Computed values

We ran DFT-PBEsol on RbScZnBr4Cl2 (C2) (remark: doubtful) and found that its hole mass (harmonic mean over directions) is 2.909 m_e.

When CsLi2VO4 (I-42m) is calculated with DFT-r2SCAN (remark: doubtful), the hole mass (harmonic mean over directions) is 1.442 m_e.

We ran DFT (LDA) on half-Heusler HfPtGe (F-43m) and found that its hole mass (harmonic mean over directions) is 0.355 m_e.

We ran DFT-r2SCAN on BaCaOS (P63mc) (remark: doubtful) and found that its hole mass (harmonic mean over directions) is 2.917 m_e.

When CdGeTeO6 (P312) is calculated with DFT (LDA) (remark: doubtful), the hole mass (harmonic mean over directions) is 1.198 m_e.

When Fr2LuAgBr6 (Fm-3m) is calculated with TASK, the hole mass (harmonic mean over directions) is 0.794 m_e.

When Mg2Zn4S5Te (P3) is calculated with SOGGA, the hole mass (harmonic mean over directions) is 0.426 m_e.

When ZnInAlTe4 (I-4) is calculated with mTASK, the hole mass (harmonic mean over directions) is 0.349 m_e.